{"formula": "tetragonal SrCuN", "sg": "P4₂/mmc", "case": "(102) surface", "xc": "r2SCAN meta-GGA", "surface energy [J/m²]": 1.14}
{"formula": "trigonal Al₂VO₄", "sg": "P3̄m1", "xc": "r²SCAN+U", "theoretical band gap [eV]": 0.75}
{"formula": "monoclinic Mg₃Au₂Al₅", "sg": "Cm", "xc": "r2SCAN meta-GGA", "net magnetic moment [μB per atom]": 0.00}
{"formula": "Na3CdOF3", "sg": "P4/mmm", "case": "(110) surface", "xc": "r2SCAN meta-GGA", "surface energy [J/m²]": 0.52}
{"formula": "YNiZn4", "sg": "Cmcm", "xc": "r2SCAN meta-GGA", "formation energy [eV per atom]": -0.29}
{"formula": "HfFe3Ag2As4", "sg": "P21/m", "xc": "r²SCAN+rVV10", "volume [Å³ per atom]": 16.9}
{"formula": "rhombohedral Ba₃Mn₂As₂Te₂", "sg": "R3̄m", "case": "(101̄4) surface", "xc": "r2SCAN meta-GGA", "remark": "may be polar", "surface energy [J/m²]": 0.51}
{"formula": "orthorhombic LuB₃O₆", "sg": "Pca2₁", "xc": "HSE06 hybrid DFT", "theoretical band gap [eV]": 7.68}
{"formula": "CaRu2O6", "sg": "P-31m", "xc": "r2SCAN meta-GGA", "bulk modulus [GPa]": 111}
{"formula": "MnCo5Al6", "sg": "Cmmm", "xc": "r2SCAN meta-GGA", "formation energy [eV per atom]": -0.47}
{"formula": "orthorhombic Y₂O₃ (yttria)", "sg": "Fddd", "xc": "DD-r²SCANH with spin-orbit coupling", "theoretical band gap [eV]": 6.79, "observed": "Y2O3 (Ia-3): band gap 5.6 eV (approximate)"}
{"formula": "cubic Mo₃Mn", "sg": "Fm3̄m", "case": "(311) surface", "xc": "r2SCAN meta-GGA", "surface energy [J/m²]": 2.74}